Computed values

Task: estimate the optB88-vdW on rev-vdW-DF2 geometries result for an ordered monolayer of the phosphonic acid C6H2F5O3P (R-PO(OH)2 → RPO3H* + ½ H2, R = pentafluorophenyl) on pristine (110) face of RuAl (2.66 molecules per nm², 1 per cell) (remark: not checked against measurements; r2SCAN+rVV10's magnetism here may be an artefact).
Answer: ΔE_rxn per molecule (vs uncoated surface + gas, negative if favourable) -2.33 eV

Q: What does optB88-vdW on rev-vdW-DF2 geometries give for an ordered monolayer of C6H6O (R-OH → RO* + H*, R = phenyl, H* on a surface anion) on clean rutile TiO2 (110) surface (3.49 molecules per nm², 2 per cell) (remark: not checked against measurements; sensitive to the slab's thickness)?
A: The ΔE_rxn per molecule (vs uncoated surface + gas, negative if favourable) is -1.63 eV.

Q: What does rev-vdW-DF2 give for an ordered monolayer of the carboxylic acid C8H8O2 (R-COOH → RCOO* + H*, R = benzyl, H* on a surface anion) on bare wurtzite ZnO(10-10) (2.98 molecules per nm², 1 per cell) (remark: not checked against measurements)?
A: The ΔE_rxn per molecule (vs uncoated surface + gas, negative if favourable) is -2.68 eV and the reaction energy per unit area relative to the uncoated surface and gas-phase molecules (negative = favorable) is -8.0 eV/nm².

Task: estimate the rev-vdW-DF2 result for an ordered monolayer of the alcohol C4H10O (R-OH → RO* + ½ H2, R = butyl) on bare Pt(111) (4.28 molecules per nm², 2 per cell) (remark: not checked against measurements).
Answer: ΔE_rxn per molecule (vs uncoated surface + gas, negative if favourable) 0.12 eV, reaction energy per unit area relative to the uncoated surface and gas-phase molecules (negative = favorable) 0.5 eV/nm² and surface work function prior to functionalisation 5.99 eV